Computed values

## Ca₅AgO₆ (C2/m)
r2SCAN results
Neel temperature: 5.5 K
mean field temperature: 7.5 K
Curie Weiss temperature: -4.0 K
magnon bandwidth: 4.8 meV
fastest magnon speed: 2.8 km/s
slowest magnon speed: 0.97 km/s

## NaNi(CO₃)(SO₄) (P2₁)
r2SCAN+U results
Neel temperature: 15 K
mean field temperature: 40 K
Curie Weiss temperature: -23 K
magnon bandwidth: 26 meV
fastest magnon speed: 16 km/s

## Li₂Co(SO₄)₂ (P2₁/c)
r2SCAN+U results
Neel temperature: 5.8 K
mean field temperature: 8.8 K
Curie Weiss temperature: -13 K
magnon bandwidth: 1.9 meV
fastest magnon speed: 1.1 km/s
slowest magnon speed: 0.25 km/s

## ScCo (Cmcm)
r2SCAN results
Neel temperature: 419 K
mean field temperature: 1150 K
Curie Weiss temperature: 844 K

## Ba₃Cu₂O₄Cl₂ (Pmma)
r2SCAN+U results
Neel temperature: 18 K
mean field temperature: 71 K
Curie Weiss temperature: 63 K
magnon bandwidth: 76 meV
fastest magnon speed: 1.8 km/s
slowest magnon speed: 1.2 km/s
experimental value: Néel temperature 20 K (single crystal, magnetization), Curie-Weiss temperature 21 K (single crystal, same for all three axes within error, magnetic susceptibility)

## MnSc2CrO6 (P21/c)
r2SCAN+U results
Neel temperature: 39 K
mean field temperature: 55 K
Curie Weiss temperature: 8.7 K
magnon bandwidth: 13 meV
fastest magnon speed: 2.0 km/s
slowest magnon speed: 1.5 km/s

## manganese(II) borohydride (P4̄n2)
r2SCAN results
Neel temperature: 102 K
mean field temperature: 153 K
Curie Weiss temperature: -159 K
magnon bandwidth: 16 meV
fastest magnon speed: 7.2 km/s

## La₃CrTi₃O₁₂ (P1)
r2SCAN+U results
Neel temperature: 21 K
mean field temperature: 34 K
Curie Weiss temperature: -36 K
magnon bandwidth: 6.0 meV
fastest magnon speed: 3.8 km/s
slowest magnon speed: 1.9 km/s